formula, symmetry, system, method, remark, result
reaction Ru(Me-amd)2(CO)2* → Ru(Me-amd)(CO)2* + Me-amd* on Ru(0001) precovered with 5.0 O per nm², -, "1.59 nm² cell, Me-amd: N,N'-dimethylacetamidinate", harmonic transition-state theory on rev-vdW-DF2, "this method missed its lab check on clean surfaces' barriers; may be too fast, as any rise to the separated fragments isn't counted", "200 °C forward rate constant, log10(k/s⁻¹) 8.4; 300 °C forward rate constant, log10(k/s⁻¹) 9.3; 400 °C forward rate constant, log10(k/s⁻¹) 9.9; log10 of the reactive sticking coefficient at 300 °C, neglecting site blocking by the layer 0.0"
amorphous Si2N2O, -, "reaction Si-N + H2S → Si-SH + H-N of one molecule with one Si-N bond, at one 1.75 Å bond picked as typical, with the attacked Si bonded to 1 O and 3 N, and the leaving N to 3 Si at angles of 87° and 134° to the bond", r²SCAN on r²SCAN+rVV10 geometries, the same calculation in r2SCAN+rVV10 missed its lab check on reaction energies; a learned potential made the glass; the attacked bond doesn't fully break, product-state energy with the free molecule plus empty glass as the zero of energy (negative = more stable) 3.10 eV
polar Pca2₁ ZrO2 with cation-site fractions of 6.25% Ca and 6.25% Mo, -, "zero stress, one Zr28Ca2Mo2O64 SQS supercell, coherent switching path through the t-phase", r²SCAN+rVV10, not checked against measurements; probably an upper bound, ferroelectric switching energy barrier 18.0 meV per formula unit
4H-SiC, "P63mc, #186", "ruthenium-for-silicon substitution (Ru(Si)), hexagonal Si site, spin moment 0 μB in charge state 0 and 1 μB in charge state -1", DFT (r2SCAN), "such barriers missed their lab check, and real ones can be far lower", electron capture barrier from Marcus theory (initial charge state 0) 0.00 eV
pristine Ir(111), -, "N atom (in C8H20N2Si; bonded to 2 C and Si) of reacted SiH2(NEt2)2 (split into C8H20N2Si (on Ir) and 2 × H (on Ir)), adsorbed at an areal density of 0.63/nm²", RPBE ΔSCF on r²SCAN+rVV10 geometries, not checked against measurements; other products may be lower, "core-level N 1s binding-energy shift (relative to N bonded to 2 C and Si in gaseous SiH2(NEt2)2, after adding the adsorbate-free surface's work function) -0.07 eV"
(0001) surface of GaN with an Cl : top-Ga ratio of 3 : 4, -, "etch step *GaCl2 + *N + HF(g) + H2O(g) → *GaCl2-F + *N-H + H2O(g), where F is shared with Ga (HF splitting its H-F bond over GaCl2 and N, with H2O as the proton's relay), simulation cell with a 1.05 nm² cross-section parallel to the surface", r²SCAN+rVV10, not checked against measurements; other bonds change too; the polar slab has an unscreened field; the product isn't quite the equation's, "overall reaction energy, separated reactants to separated products 0.31 eV; energy of the adsorbed products relative to the separated reactants, before desorption -0.67 eV; ΔE_des of the gaseous product 0.98 eV"
reaction AlH3(N(CH3)3)* → AlH2(N(CH3)3)* + H* on Al/Ni-terminated NiAl(110) precovered with 1.2 iPr-dad per nm², -, "1.64 nm² cell, iPr-dad: 1,4-diisopropyl-1,4-diazabutadiene", r²SCAN+rVV10//rev-vdW-DF2, the same calculation in rev-vdW-DF2 missed its lab check on clean surfaces' barriers, "E_TS − E_IS, with the adsorbed reactant as initial state 0.06 eV; E_TS relative to the gas-phase reactant -2.19 eV"
homogeneous gas reaction in which SnH(CH3)3 and AlH3 swap ligands to yield SnH2(CH3)2 and AlH2(CH3), -, -, PW6B95-D3(BJ)//ωB97X-D3(BJ), not checked against measurements, reaction enthalpy ΔH_r (298 K) -21.5 kJ mol⁻¹
an extra Ni atom in amorphous SiOₓ with x = 1.5, -, "charge -1, Fermi level at mid-gap, mean over cells' lowest sites", PBEsol on r²SCAN geometries, not checked against measurements; the glass is a bond-switching model, incorporation energy with respect to bulk Ni 2.24 eV; E_sol (ref. free Ni atom) -3.22 eV
H-terminated Si(110) (one H per surface Si atom), -, "etch step (*Si)(*SiH)2SiBr + Br2(g) → (*Si)(*SiH)SiBr2 + *SiHBr (Br2 breaking the Si-Si chain bond), computational cell spanning 1.25 nm² in the surface plane", RPBE//r²SCAN+rVV10, not checked against measurements, adsorption energy E_ads before reaction (negative = exothermic) 0.00 eV; product energy relative to the separated reactants at the best site found 0.46 eV
amorphous HfO2 on amorphous SiO2, -, O atom (bonded to 1 O at 1.44 Å and 2 Hf at 2.14 Å; 2.5 Å from the defect's centre; 1.0 Å into the amorphous HfO2 from the interface) at interstitial O (charge 0; 0.7 Å into the amorphous SiO2 from the interface) in a stack, PBEsol ΔSCF on HSE06 geometries, atoms' shifts narrowly missed their lab check; one small model of the interface; includes a wider rearrangement of the stack; atoms move off their sites, "O 1s core-level shift relative to the same atom in the defect-free structure 1.61 eV; initial-state contribution to the O 1s core-level shift relative to the same atom without the defect 2.06 eV; O 1s chemical shift due to final-state effects, relative to the same atom in the defect-free system -0.45 eV"
β-phase Si3N4 (0001) surface with areal densities of 6.0 NH2/nm² and 6.0 NH/nm², -, "band of the C-H stretch of CH2 bonded to C and N (mixed with the C-H stretch of CH3 bonded to N; the lower in wavenumber of 2 such; 4 modes per cell) at the reacting site after the step N-H* + Hf(NEtMe)4 → N-Hf(NEtMe)3* + HNEtMe, cell covering 1.5 square nanometres", r²SCAN+rVV10, such values missed their lab check in r2SCAN+rVV10; the product may have lower forms, "harmonic vibrational frequency (intensity-weighted average) 2885 cm-1; anharmonic frequency (Morse estimate) 2748 cm-1; harmonic freq. (deuterated, H → D) 2110 cm-1"
"Ta(110) slab, initially bare, with Cl surface coverage of 3.3 atoms per square nanometre", -, simulation cell with a 0.92 nm² cross-section parallel to the surface, RPBE//r²SCAN+rVV10, r2SCAN+rVV10 missed its lab check on level shifts, φ 4.19 eV; work function change relative to the unmodified surface -0.44 eV
V_N defect in the interface region of HfO2 on GaN(0001), -, "3.5-Å depth in GaN relative to interface 2, (000-1) (N-polar) GaN face adjoining HfO2, bonded to 4 Ga atoms", TASK, one site in one model; a metastable level in HSE06; the same calculation in HSE06 missed its lab check, +3/+2 trap level above the GaN valence band edge 0.34 eV; +2/+1 trap level above the GaN valence band edge 0.15 eV; +1/0 trap level above the GaN valence band edge 2.77 eV; 0/-1 trap level above the GaN valence band edge 2.54 eV
"bare, unpassivated (10-10) AlN", -, "Cl atom (bonded to Ta, and to Al of the surface; one of 4 alike) of intact adsorbed TaCl5, adsorbed at an areal density of 1.08/nm²", HSE06 ΔSCF on r²SCAN+rVV10 geometries, "not checked against measurements; partly dissociated, with a bond stretched by over 18%; at best metastable, as a reacted form is lower", Cl 2p3/2 binding energy shift with respect to the mean Cl bonded to Ta in the free TaCl5 molecule (5 atoms) -1.83 eV
the gas-phase dissociative ionization e⁻ + Pt(CO)2(py) → Pt(CO)2 + pyridine⁺ + 2 e⁻, -, py: pyridine, PBE0-D3(BJ)//ωB97X-D3(BJ), not checked against measurements, thermochemical onset at 0 K 9.60 eV
water-induced Si–O bond scission in aqueous Si(OSiH3)F2-OSiH3 (a molecular model of SiO2), -, "pure water, 4 explicit water molecules added, via the associative pathway", r²SCAN-D4/SMD//B3LYP-D4, this method missed its lab check, "G(reactant complex) − G(separated reactants) at 25 °C 24.9 kJ mol⁻¹; Gibbs free energy change at 25 °C from the separated reactants to transition state 1 (Si-O bond-forming step) 42.5 kJ mol⁻¹; ΔG(INT1, adduct) at 25 °C relative to separated reactants 23.7 kJ mol⁻¹; G(TS2) − G(separated reactants) for H transfer at 25 °C 21.1 kJ mol⁻¹; Gibbs free energy of the second intermediate (adduct) relative to the separated reactants at 25 °C 16.3 kJ mol⁻¹; ΔG(separated reactants → TS3) at 25 °C with 2 H transfers in TS3 33.7 kJ mol⁻¹"
amorphous In-Zn mixed oxide with a molar In-to-Zn ratio of 2:1, -, "In atom (bonded to 6 O at 2.05 to 2.48 Å), sample 3, generated by quenching, no defect introduced", r²SCAN with semicore states, "such values missed their lab check, which had only other elements; a learned potential made the glass", ¹¹⁵In C_Q -302 MHz
CH3CHCH2 on Rh(100), -, -, rev-vdW-DF2, this method missed its lab check on binding energies, "ΔG of adsorption at 200 °C and a pressure of 10 Pa, harmonic adsorbate model -0.20 eV; ΔG of adsorption at 300 °C and a pressure of 10 Pa, harmonic adsorbate model 0.06 eV; ΔG of adsorption at 400 °C and a pressure of 10 Pa, harmonic adsorbate model 0.32 eV"
Ti(CH3)Cl3* → TiCl3* + CH3* on Si/Ti-terminated Ti5Si3(0001), -, -, rev-vdW-DF2, "this method missed its lab check; the program warned about an electronic state; a stray imaginary mode, so a lower structure may lie near; it probably has a faster way to split", "E_TS − E_IS, with the adsorbed reactant as initial state 0.21 eV"
interstitial H in amorphous In-Ga-Zn oxide (In:Ga:Zn = 2:1:1), -, "Fermi level at the conduction band minimum, against ½H2", HISS, "a learned potential made the glass; the activation energy is too high, to judge by measurements", "sample-to-sample standard deviation of the sum of the lowest formation energy and the long-range migration barrier, charge state +1 0.07 eV"
"a-SiBCN (8 at.% H, Si28B24N54C8H10 supercell)", -, "reaction Si-N + HBr → Si-Br + H-N of one molecule with one Si-N bond, one representative bond, d(Si–N) = 1.69 Å, attacked Si bound to 3 N + 1 C, leaving N to 1 H + 2 Si, angles to the bond at N = 110°, 123°", r²SCAN+rVV10, the glass is a bond-switching model; other bonds change too; this glass's gap and easiest reactions may be those of defects; the molecule splits at another bond first, zero-point energy correction to the reaction energy (relative to the free gas and the empty glass) 0.20 eV
gas-phase abstraction Ti(N(CH3)2)2Cl2 + H → Ti(CH3NCH2)(N(CH3)2)Cl2 + H2, -, -, ωB97M-V//ωB97X-D3(BJ), this method missed its lab check on transition metals' reaction enthalpies, reaction enthalpy ΔH_r (298 K) -125.1 kJ mol⁻¹; ΔG_r at 1 bar and 100 °C -134.0 kJ mol⁻¹; ΔG_r at 1 bar and 200 °C -136.0 kJ mol⁻¹; ΔG_r at 1 bar and 300 °C -137.9 kJ mol⁻¹; ΔG_r at 1 bar and 400 °C -139.7 kJ mol⁻¹
(101) surface of α-cristobalite SiO2 with 4.9 Q³ silanols/nm², -, "band of the torsion of OH bonded to Si (mixed with the bend of MoH bonded to two N and O; the highest in wavenumber of 3 such; one mode per cell) at the reacting site after the step O-Mo(NMe2)3* → O-MoH(NMe2)2* + MeN=CH2 (earlier: Mo(NMe2)4 binds at O-H and loses NMe2 as HNMe2), cell covering 1.6 square nanometres", DFT-PBEsol, such values missed their lab check in r2SCAN+rVV10; the product may have lower forms, vibrational frequency in the harmonic approximation 642 cm-1
amorphous In-Ga-Zn oxide (In:Ga:Zn = 5:1:3), -, "O atom (neighbours Zn at 1.97 Å (which has 4 O), Zn at 1.99 Å (4 O), In at 2.07 Å (5 O), In at 2.20 Å (6 O)), defect-free, quenched sample 6, 1 eV broadening, energy scale calibrated to ZnO's measured peak", r²SCAN with a full core hole, not checked against measurements; a learned potential made the glass, "X-ray absorption cross-section σ at O K-edge peak 1 of 2 1.13 Mb; σ_peak (O K-edge, 2nd of 2 peaks) 0.85 Mb"
Ge, -, "substitutional iron impurity (Fe(Ge)), lowest-energy structure taken separately for each charge", hybrid DFT (HSE06), -, "relaxation volume of the defect with charge -2, electron chemical potential at the VBM 4.8 Å^3; relaxation volume at charge -2, Fermi level at the bottom of the conduction band -11.4 Å^3; (dE_f/dε_∥)_min over orientations, (001) biaxial strain, tension positive, q = -2, E_F = E_VBM -35 meV/%; upper bound over defect orientations of the formation energy change per unit tensile biaxial strain in the (001) plane, charge -2, Fermi level at VBM -16 meV/%; strain derivative of the defect formation energy for uniaxial stress along [110] (tensile strain positive), charge state -2, E_F at the VBM, minimum over defect orientations -17 meV/%; max. dE_f/dε over orientations (uniaxial stress ∥ [110], tensile ε > 0, q = -2, E_F = E_VBM) -8 meV/%"
"chlorinated α-Al2O3(0001), with 5.1 terminal Cl and 5.1 bridging OH per nm²", -, "Si atom (in SiH3; bonded to 3 H, and to 3 O of the surface) of the adsorbed product of the step O-H* + SiH3(NiPr2) → O-SiH3* + HNiPr2, adsorbed at an areal density of 0.73/nm²", r²SCAN ΔSCF on r²SCAN+rVV10 geometries, not checked against measurements; the product may have lower forms, "ΔE_B(Si 2p3/2) relative to gaseous SiH3(NiPr2) (reference Si bound to 3 H and N) 1.99 eV; silicon 2p3/2 initial-state core-level shift relative to Si bonded to 3 H and N in gaseous SiH3(NiPr2) 3.32 eV; Si 2p3/2 core-level shift, final-state (screening) term, referenced to Si bound to 3 H and N in gaseous SiH3(NiPr2) -1.33 eV"
amorphous In-Ga-Zn oxide (In:Ga:Zn = 1:2:1), -, "Ga atom (bonded to 4 O; 3.17 Å from the defect) at an O vacancy holding one H (charge -1; as H on metal; the missing O was bonded to 1 In, 1 Ga and 1 Zn; nearest metals Ga at 1.8 Å, Zn at 2.1 Å, In at 2.6 Å, Zn at 3.0 Å and Ga at 3.2 Å)", DFT (r2SCAN), "such values missed their lab check; a learned potential made the glass; it may ionize in a larger cell; metals trap two of the electrons, and in HSE06 such forms are almost never as stable as charge +1", ⁷¹Ga quadrupolar coupling constant C_Q -12.6 MHz; EFG tensor asymmetry 0.40
gas-phase dissociative electron attachment e⁻ + SeMe(NiPr2) → Se(NiPr2) + CH3⁻, -, -, B2GP-PLYP-D3(BJ)//ωB97X-D3(BJ), not checked against measurements, thermochemical onset at 0 K 2.06 eV
amorphous Ga-Zn mixed oxide with a molar Ga-to-Zn ratio of 1:2, -, "Ga atom (neighbours O at 1.82, 1.88 and 1.88 Å; H at 1.59 Å; nearest metal Zn at 2.82 Å; 1.59 Å from the defect) at interstitial H (charge -1; as H on metal; nearest metals Ga at 1.6 Å, Zn at 1.7 Å, Zn at 2.8 Å, Ga at 3.1 Å and Zn at 3.4 Å)", DFT (r2SCAN), "not checked against measurements; a learned potential made the glass; usually not the lowest form at this charge; includes a lasting rearrangement of the glass; without the cell's charged background, about 0.2 eV higher per unit of positive charge; with the core hole its sign may differ", "initial-state Ga 1s core-level shift (CLS) from the mean Ga binding energy in the defect-free film 0.09 eV; Ga 1s binding energy shift in the initial-state approximation, relative to the same atom without the defect -0.20 eV"
GaAs, -, "silicon-for-gallium substitution paired with the gallium vacancy (Si(Ga)–V(Ga)), lowest-energy structure taken separately for each charge", DFT (r2SCAN), -, "minimum eigenvalue of the elastic dipole tensor P(q = -2), electron chemical potential at the VBM (positive for a defect that expands the host) -8.9 eV; middle eigenvalue of the elastic dipole tensor, charge state -2, E_F at the valence band maximum (positive for lattice expansion) -8.5 eV; highest principal component of the elastic dipole tensor, P_max (charge state -2, Fermi level at the valence band maximum, positive for expansion of the host) -7.3 eV"
polar orthorhombic (Pca21) Hf0.5Zr0.5O2 with La on 3.12% of the cation sites and F on 1.56% of the anion sites, -, "stress-free, one quasi-random Zr16Hf15LaO63F cell, uniform polarization reversal through the tetragonal structure", DFT (LDA), not checked against measurements, "ferroelectric switching energy barrier 52.0 meV per formula unit; reaction energy of polarization switching, E_final − E_initial, without dopant rearrangement 3.0 meV per formula unit; spontaneous polarization P_s (half the switched charge along c) 54.0 μC cm⁻²"